Simulation summary

According to HSE06, CsInGa$_2$Cl$_8$ (P$\bar{3}$) has a calculated band gap of 4.48 eV.
At the r2SCAN level, NaGe6As6 (C2/m) shows a volume of 24.1 Å³/atom.
According to r2SCAN+rVV10, Sr$_2$P$_2$S$_6$·10H$_2$O (P$\bar{1}$) has an elastic tensor component C$_{45}$ of 0.1 GPa, an elastic tensor component C$_{46}$ of -0.5 GPa and an elastic tensor component C$_{56}$ of -1.3 GPa.
At the r2SCAN+U+rVV10 shifted to the HSE06 gap level, RbMn$_2$Br$_6$ (C2/m) shows a calculated absorption threshold measured from the band-gap energy of 0.03 eV, a direct-transition absorption onset at α = 10 × 10⁴ cm⁻¹ of 0.77 eV, a direct absorption coefficient at 589 nm of 6.9 per μm and a theoretical maximum power conversion efficiency of a 0.5 μm thick solar cell from direct absorption of 17.2 %.